DFT results

* gaseous Cr(PF3), name: (trifluorophosphine)chromium: ωB97X-D3(BJ) zero-point energy correction 0.252 eV, lowest harmonic frequency 32 cm⁻¹, highest harmonic frequency ω_max 898 cm⁻¹
* gaseous In(vinyl)2⁻, singlet, anion of: divinylindium: ωB97X-D3(BJ) zero-point energy correction 2.176 eV
* gaseous NiHBr⁺, doublet, rearranged, cation of: bromohydridonickel: ωB97X-D3(BJ) zero-point energy correction 0.206 eV
* gaseous SiEt(NMe2)3⁺, doublet, cation of: tris(dimethylamino)(ethyl)silane: ωB97X-D3(BJ) zero-point energy correction 8.616 eV
* gaseous Ge(tBu)Cl3⁻, doublet, anion of: (tert-butyl)trichlorogermane: ωB97X-D3(BJ) zero-point energy correction 3.403 eV
* gaseous Ti(NEt2)⁺, triplet, rearranged, cation of: (diethylamido)titanium: ωB97X-D3(BJ) zero-point energy correction 3.777 eV
* gaseous WCpH, name: (cyclopentadienyl)hydridotungsten: ωB97X-D3(BJ) zero-point energy correction 2.416 eV
* gaseous AlCl2(NiPr2)⁻, doublet, anion of: dichloro(diisopropylamido)aluminium: ωB97X-D3(BJ) zero-point energy correction 5.392 eV
* gaseous InCl3(PH3), name: trichloro(phosphine)indium: ωB97X-D3(BJ) zero-point energy correction 0.830 eV, lowest harmonic frequency 36 cm⁻¹, highest harmonic frequency ω_max 2547 cm⁻¹
* gaseous SiCl3(NMe2), name: trichloro(dimethylamino)silane: ωB97X-D3(BJ) zero-point energy correction 2.433 eV
* gaseous P(NH2)2, name: diamidophosphorus: ωB97X-D3(BJ) zero-point energy correction 1.438 eV, lowest harmonic frequency 230 cm⁻¹, highest harmonic frequency ω_max 3673 cm⁻¹
* gaseous GaBr2I⁺, doublet, cation of: dibromoiodogallium: ωB97X-D3(BJ) zero-point energy correction 0.069 eV
* gaseous Mo(cod)(CO)3⁺, doublet, cation of: tricarbonyl(1,5-cyclooctadiene)molybdenum: ωB97X-D3(BJ) zero-point energy correction 5.686 eV
* gaseous TeMe2, name: dimethyltellurium: ωB97X-D3(BJ) zero-point energy correction 2.009 eV
* gaseous ZrCpBr2⁺, singlet, cation of: dibromo(cyclopentadienyl)zirconium: ωB97X-D3(BJ) zero-point energy correction 2.376 eV
* gaseous AuCl(PH3)⁻, doublet, anion of: chloro(phosphine)gold: ωB97X-D3(BJ) (remark: the ion may have a lower form) zero-point energy correction 0.662 eV, lowest harmonic frequency 71 cm⁻¹, highest harmonic frequency ω_max 2466 cm⁻¹
* gaseous AlCl(OH), name: chloro(hydroxo)aluminium: ωB97X-D3(BJ) zero-point energy correction 0.400 eV
* gaseous Pb(OH)3⁺, singlet, cation of: trihydroxolead: ωB97X-D3(BJ) zero-point energy correction 1.086 eV, lowest harmonic frequency 90 cm⁻¹, highest harmonic frequency ω_max 3780 cm⁻¹
* gaseous Br2⁺, doublet, cation of: bromine: ωB97X-D3(BJ) zero-point energy correction 0.025 eV, ωe 404 cm⁻¹
* gaseous ZrH⁻, triplet, anion of: zirconium monohydride: ωB97X-D3(BJ) zero-point energy correction 0.080 eV, ωe 1295 cm⁻¹
* gaseous AuCl(PH3)⁺, doublet, cation of: chloro(phosphine)gold: ωB97X-D3(BJ) zero-point energy correction 0.768 eV, highest harmonic frequency ω_max 2566 cm⁻¹
* gaseous Mo(allyl)(CO)⁻, triplet, anion of: (allyl)(carbonyl)molybdenum: ωB97X-D3(BJ) (remark: a ground state's spin is unsure) zero-point energy correction 2.107 eV
* gaseous Ga(CF3)3⁺, doublet, cation of: tris(trifluoromethyl)gallium: ωB97X-D3(BJ) zero-point energy correction 1.135 eV
* gaseous SnH2(tBu)⁺, singlet, cation of: (tert-butyl)dihydridotin: ωB97X-D3(BJ) zero-point energy correction 3.652 eV
* gaseous SbH2Ph⁺, doublet, cation of: dihydrido(phenyl)antimony: ωB97X-D3(BJ) zero-point energy correction 2.859 eV
* gaseous IrCp(py), name: (cyclopentadienyl)(pyridine)iridium: ωB97X-D3(BJ) zero-point energy correction 4.809 eV
* gaseous Cd(OH)⁺, singlet, cation of: hydroxocadmium: ωB97X-D3(BJ) zero-point energy correction 0.329 eV
* gaseous Ta(NEt)H3⁺, doublet, cation of: (ethylimido)trihydridotantalum: ωB97X-D3(BJ) zero-point energy correction 2.412 eV
* gaseous SnCl3(NHMe)⁻, doublet, anion of: trichloro(methylamido)tin: ωB97X-D3(BJ) zero-point energy correction 1.547 eV
* gaseous InMe(SiMe3)⁺, singlet, cation of: methyl(trimethylsilyl)indium: ωB97X-D3(BJ) zero-point energy correction 4.026 eV
* gaseous Ta(NMe2)4⁺, singlet, cation of: tetrakis(dimethylamido)tantalum: ωB97X-D3(BJ) zero-point energy correction 9.000 eV
* gaseous FeCl⁻, quintet, anion of: iron monochloride: ωB97X-D3(BJ) zero-point energy correction 0.018 eV, ωe 288 cm⁻¹